Computed values

We ran DD-PBE0 on HSE06 geometries on P_C–O_i in 4H-silicon carbide (4H polytype, charge 0, spin 1/2, on the quasi-cubic site of C, about C1 symmetry, nucleus: C with 4 Si at 1.86 to 1.90 Å, 5.4 Å from the atom with the most spin) (remark: this charge is never the stable one; probably depends on the cell's size; sensitive to the k-mesh; rough, as it's sensitive to the k-mesh) and found that its isotropic HFCC for ¹³C is 40.5 MHz and its axial component b of the carbon-13 hyperfine tensor (A∥ = a + 2b) is 0.81 MHz.
We ran DD-PBE0 on HSE06 geometries on Pd on C's site in C (Fd-3m) (charge +1, spin 1/2, about C3v symmetry, nucleus: C with 4 C at 1.54 to 1.57 Å, 2.55 Å from the atom with the most spin, mean of 6 alike) and found that its isotropic HFCC for ¹³C is 5.96 MHz, its axial component b of the carbon-13 hyperfine tensor (A∥ = a + 2b) is 1.30 MHz and its ∫(ρ↑ − ρ↓) dV over the atom's Voronoi cell is 0.009 electrons.